Compound	Symmetry	Case	Method	Remark	Result
Sn3Si6C	#44	-	rev-vdW-DF2	-	near-Fermi-level density of states (DOS, window half-width ≈ 0.2 eV) 0.127 states/eV per atom
LuGeS	#129	-	PBEsol	-	near-Fermi-level density of states (DOS, window half-width ≈ 0.2 eV) 0.288 states/eV per atom; G_VRH 57.75 GPa; Young's modulus (Voigt–Reuss–Hill average) 143.1 GPa; elastic stiffness coefficient c11 184.9 GPa; elastic stiffness coefficient c12 71.65 GPa; elastic stiffness coefficient c13 37.54 GPa
AgAu5Sn2	#139	-	HISS	-	near-Fermi-level density of states (DOS, window half-width ≈ 0.2 eV) 0.297 states/eV per atom
Ag2Al3	#139	in the Ru2Al3 lattice	r²SCAN+SOC	-	near-Fermi-level density of states (DOS, window half-width ≈ 0.2 eV) 0.378 states/eV per atom
Cu2Al5	#12	-	rMS-RPBEl	-	near-Fermi-level density of states (DOS, window half-width ≈ 0.2 eV) 0.330 states/eV per atom
TiV6Ga	#38	-	PBEsol	-	near-Fermi-level density of states (DOS, window half-width ≈ 0.2 eV) 1.222 states/eV per atom; G_VRH 44.19 GPa; Young's modulus (Voigt–Reuss–Hill average) 122.3 GPa; Poisson's ratio from the Hill-averaged bulk and shear moduli 0.383; polycrystalline longitudinal sound velocity 5.996 km s⁻¹; polycrystalline transverse sound velocity 2.607 km s⁻¹
Pt4Pd3Si	#139	-	LDA	-	near-Fermi-level density of states (DOS, window half-width ≈ 0.2 eV) 1.015 states/eV per atom
ScIrCoIn	#216	-	PBEsol	-	near-Fermi-level density of states (DOS, window half-width ≈ 0.2 eV) 0.391 states/eV per atom; average band velocity magnitude at EF 3.004 10⁵ m/s
MoRuHg	#107	-	r2SCAN	-	near-Fermi-level density of states (DOS, window half-width ≈ 0.2 eV) 0.724 states/eV per atom; average band velocity magnitude at EF 4.170 10⁵ m/s
Co2PbGe2	#164	-	BLYP	-	near-Fermi-level density of states (DOS, window half-width ≈ 0.2 eV) 0.874 states/eV per atom
Ti2TaAl	#225	-	LDA (VWN)	-	near-Fermi-level density of states (DOS, window half-width ≈ 0.2 eV) 1.052 states/eV per atom; average band velocity magnitude at EF 3.027 10⁵ m/s
Zr6CuIn	#200	-	vdW-DF-cx	-	near-Fermi-level density of states (DOS, window half-width ≈ 0.2 eV) 0.888 states/eV per atom
In2SnGeSe4	P2/m	-	mBEEF	-	near-Fermi-level density of states (DOS, window half-width ≈ 0.2 eV) 0.392 states/eV per atom
ScMg3	#194	-	OFR2	-	near-Fermi-level density of states (DOS, window half-width ≈ 0.2 eV) 0.896 states/eV per atom
CuNb2S5O	P1	-	PBEsol+U	-	near-Fermi-level density of states (DOS, window half-width ≈ 0.2 eV) 0.295 states/eV per atom
V2Mn3Si	#166	-	r²SCAN+rVV10	doubtful	near-Fermi-level density of states (DOS, window half-width ≈ 0.2 eV) 0.735 states/eV per atom; spin polarization near the Fermi level 18.38 %; largest local spin magnetic moment μ_spin 2.153 μB
HfScCu	P4/mmm	-	HSE06	doubtful: the average over energy may be far from the value at the Fermi level itself, and can even change the other way	near-Fermi-level density of states (DOS, window half-width ≈ 0.2 eV) 1.024 states/eV per atom
Ga3Al2P2N3	#160	-	PBEsol	-	near-Fermi-level density of states (DOS, window half-width ≈ 0.2 eV) 0.087 states/eV per atom; G_VRH 60.21 GPa; Young's modulus (Voigt–Reuss–Hill average) 155.5 GPa; elastic stiffness coefficient c11 205.5 GPa; elastic stiffness coefficient c12 78.48 GPa; elastic stiffness coefficient c13 70.25 GPa
PbHgBe2Te4	#156	-	r2SCAN	-	near-Fermi-level density of states (DOS, window half-width ≈ 0.2 eV) 0.226 states/eV per atom
L12 PtPd3	-	(001) plane strained biaxially by -3%	LDA	-	near-Fermi-level density of states (DOS, window half-width ≈ 0.2 eV) 1.855 states/eV per atom; avg. in-plane stress (+ = tension) -8.204 GPa
RhB2	Pmmn	-	WC	-	near-Fermi-level density of states (DOS, window half-width ≈ 0.2 eV) 0.469 states/eV per atom
AgCuSn	#9	in the AgCuAl lattice	HSE06	-	near-Fermi-level density of states (DOS, window half-width ≈ 0.2 eV) 0.209 states/eV per atom
Al4BAs3Bi2	#160	-	r²SCAN+D3(BJ)-ATM	-	near-Fermi-level density of states (DOS, window half-width ≈ 0.2 eV) 0.057 states/eV per atom
Hf6CNO	#149	-4.5% [1-100] uniaxial strain, lateral dimensions fixed	LDA	-	near-Fermi-level density of states (DOS, window half-width ≈ 0.2 eV) 0.673 states/eV per atom